- Ga2PdYb (space group Cmcm): DFT-r2SCAN average vibrational frequency of the ytterbium atoms 85 cm⁻¹, average vibrational frequency of the palladium atoms 118 cm⁻¹, average vibrational frequency of the gallium atoms 141 cm⁻¹